DFT results

## gas-phase OH⁺ formation via e⁻ + InCl2(OH) → InCl2 + OH⁺ + 2e⁻
r2SCAN-D4//ωB97X-D3(BJ) results
remark: not checked against measurements
Eth (thermochemical, 0 K): 16.32 eV

## gas-phase EI fragmentation pathway HfFCl2 + e⁻ → HfCl2 + F⁺ + 2e⁻
CCSD(T)//ωB97X-D3(BJ) results
remark: not checked against measurements; spin-contaminated
Eth (thermochemical, 0 K): 24.06 eV

## gas-phase ion-pair formation e⁻ + GaCl2(StBu) → GaCl2⁻ + StBu⁺ (rearranged) + e⁻
B2GP-PLYP-D3(BJ)//ωB97X-D3(BJ) results
remark: not checked against measurements
Eth (thermochemical, 0 K): 6.71 eV

## gas-phase EI fragmentation pathway CFBr + e⁻ → CBr + F⁺ + 2e⁻
r2SCAN-D4//ωB97X-D3(BJ) results
Eth (thermochemical, 0 K): 22.52 eV

## gas-phase dissociative electron attachment e⁻ + SnCl2(OtBu) → SnCl2⁻ + OtBu
B2GP-PLYP-D3(BJ)//ωB97X-D3(BJ) results
remark: not checked against measurements
Eth (thermochemical, 0 K): -0.10 eV

## the gas-phase dissociative electron attachment e⁻ + SbH2(SH) → SbH(SH)⁻ + H
PBE0-D3(BJ)//ωB97X-D3(BJ) results
remark: not checked against measurements
Eth (thermochemical, 0 K): 1.12 eV

## the gas-phase ion-pair formation e⁻ + CoHCl2 → CoCl2⁺ + H⁻ + e⁻
CCSD(T)//ωB97X-D3(BJ) results
remark: not checked against measurements; spin-contaminated
Eth (thermochemical, 0 K): 11.13 eV

## gas-phase dissociative ionization e⁻ + SnCl2(thf) → SnCl2 + THF⁺ + 2 e⁻, thf: tetrahydrofuran
PBE0-D3(BJ)//ωB97X-D3(BJ) results
remark: not checked against measurements
Eth (thermochemical, 0 K): 9.89 eV

## e + TeO2F2 → O + TeOF2+ + 2e (dissociative ionization, gas phase)
PBE0-D3(BJ)//ωB97X-D3(BJ) results
remark: not checked against measurements
Eth (thermochemical, 0 K): 12.70 eV

## gas-phase dissociative electron attachment e⁻ + ZnMe(SiMe3) → Zn(SiMe3) + CH3⁻
PBE0-D3(BJ)//ωB97X-D3(BJ) results
remark: not checked against measurements
Eth (thermochemical, 0 K): 2.92 eV

## gas-phase dissociative electron attachment e⁻ + GeMe2(iPr) → GeMe2 + iPr⁻
ωB97M-V//ωB97X-D3(BJ) results
remark: not checked against measurements; a structure keeps a stray imaginary mode
Eth (thermochemical, 0 K): 1.99 eV

## gas-phase reaction e + B2(OH)4 → HOB(OH)B(O)OH⁺ + H + 2e with rearrangement of the fragment ion, parent molecule: tetrahydroxydiboron
ωB97M-V//ωB97X-D3(BJ) results
remark: not checked against measurements
Eth (thermochemical, 0 K): 9.38 eV

## dissociative electron capture by gaseous SnHBr to give SnBr + H⁻
B2GP-PLYP-D3(BJ)//ωB97X-D3(BJ) results
remark: not checked against measurements
Eth (thermochemical, 0 K): 1.89 eV

## the gas-phase ion-pair formation e⁻ + Nb(NMe2)2 → Nb(NMe2)⁺ + NMe2⁻ + e⁻
PBE0-D3(BJ)//ωB97X-D3(BJ) results
remark: not checked against measurements
Eth (thermochemical, 0 K): 9.10 eV

## the gas-phase dissociative electron attachment e⁻ + Si(OSiH3) → Si⁻ + SiH3O
B2GP-PLYP-D3(BJ)//ωB97X-D3(BJ) results
remark: not checked against measurements
Eth (thermochemical, 0 K): 4.01 eV

## the gas-phase dissociative ionization e⁻ + Ru(CO)3(NCMe) → Ru(CO)2(NCMe) + CO⁺ + 2 e⁻, NCMe: acetonitrile
ωB97M-V//ωB97X-D3(BJ) results
remark: not checked against measurements
Eth (thermochemical, 0 K): 15.75 eV

## gas-phase EI fragmentation pathway PH2(CF3) + e⁻ → PH(CF3) + H⁺ + 2e⁻
r2SCAN-D4//ωB97X-D3(BJ) results
remark: not checked against measurements
Eth (thermochemical, 0 K): 16.97 eV

## gas-phase NO⁺ formation via e⁻ + Rh(CO)(NO) → Rh(CO) + NO⁺ + 2e⁻
ωB97M-V//ωB97X-D3(BJ) results
remark: not checked against measurements; unsure, as CCSD(T) disagrees
Eth (thermochemical, 0 K): 11.11 eV

## gas-phase NCO⁺ formation via e⁻ + SiF(NCO) → SiF + NCO⁺ + 2e⁻
CCSD(T)//ωB97X-D3(BJ) results
remark: not checked against measurements
Eth (thermochemical, 0 K): 16.61 eV

## dissociative electron capture by gaseous POBr3 to give POBr2 + Br⁻
B2GP-PLYP-D3(BJ)//ωB97X-D3(BJ) results
remark: not checked against measurements
Eth (thermochemical, 0 K): -0.46 eV

## H2O-loss channel in gas-phase electron ionization of GaH3(OH2) yielding 2 electrons and GaH3⁺ as loosely associated fragments
CCSD(T)//ωB97X-D3(BJ) results
remark: not checked against measurements
Eth (thermochemical, 0 K): 10.75 eV

## gas-phase dissociative ionization e⁻ + HfF4(PMe3) → HfF4 + PMe3⁺ + 2 e⁻
r2SCAN-D4//ωB97X-D3(BJ) results
remark: not checked against measurements
Eth (thermochemical, 0 K): 8.44 eV

## e + AlOCl2 → Cl + AlOCl+ + 2e (dissociative ionization, gas phase)
CCSD(T)//ωB97X-D3(BJ) results
remark: not checked against measurements
Eth (thermochemical, 0 K): 13.20 eV

## electron ionization of gaseous TiO with loss of a neutral oxygen atom to leave Ti⁺ + 2e⁻
B2GP-PLYP-D3(BJ)//ωB97X-D3(BJ) results
remark: not checked against measurements
Eth (thermochemical, 0 K): 13.67 eV

## the gas-phase dissociative electron attachment e⁻ + Ir(CO)(N2) → Ir(CO)⁻ + N2
ωB97M-V//ωB97X-D3(BJ) results
remark: not checked against measurements; unsure, as CCSD(T) disagrees; includes a large, rough spin-orbit shift
Eth (thermochemical, 0 K): 0.18 eV

## the gas-phase dissociative ionization e⁻ + Si(NEt2) → Si⁺ + NEt2 + 2 e⁻
PBE0-D3(BJ)//ωB97X-D3(BJ) results
remark: not checked against measurements
Eth (thermochemical, 0 K): 12.00 eV

## gas-phase EI fragmentation pathway ZnH(OH) + e⁻ → Zn(OH) + H⁺ + 2e⁻
B2GP-PLYP-D3(BJ)//ωB97X-D3(BJ) results
remark: not checked against measurements
Eth (thermochemical, 0 K): 16.95 eV

## e + SeCl(SH) → Cl + Se(SH)+ + 2e (dissociative ionization, gas phase)
r2SCAN-D4//ωB97X-D3(BJ) results
remark: not checked against measurements; a ground state's spin is unsure
Eth (thermochemical, 0 K): 11.44 eV

## the gas-phase dissociative electron attachment e⁻ + SiF3(NEt2) → SiF3 + NEt2⁻
r2SCAN-D4//ωB97X-D3(BJ) results
remark: not checked against measurements
Eth (thermochemical, 0 K): 3.55 eV

## the gas-phase dissociative ionization e⁻ + IrMeCl2 → IrMeCl⁺ + Cl + 2 e⁻
PBE0-D3(BJ)//ωB97X-D3(BJ) results
remark: not checked against measurements
Eth (thermochemical, 0 K): 12.24 eV

## BH2⁻ + SiH3 channel of dissociative attachment to BH2(SiH3) in the gas phase
PBE0-D3(BJ)//ωB97X-D3(BJ) results
remark: not checked against measurements; a ground state's spin is unsure
Eth (thermochemical, 0 K): 3.15 eV

## the gas-phase ion-pair formation e⁻ + B(vinyl)Cl2 → B(vinyl)Cl⁺ + Cl⁻ + e⁻
CCSD(T)//ωB97X-D3(BJ) results
remark: not checked against measurements
Eth (thermochemical, 0 K): 8.36 eV